Simulation summary

crystal; system; theory; remark; quadrupole coupling C_Q of ¹⁷O [MHz]
amorphous InGaZnO_x (In/Ga/Zn molar ratio 2/1/3); "O atom (bonded to 1 In and 3 Zn; 2.91 Å from the defect) at an O vacancy (charge +2; the missing O was bonded to 3 In and 1 Zn; nearest metals In at 2.2 Å, Zn at 2.4 Å, In at 2.4 Å, In at 2.5 Å and Zn at 2.8 Å)"; LAK on r2SCAN geometries; "such values missed their lab check; a learned potential made the glass; the sign means little, as η is near 1"; -2.40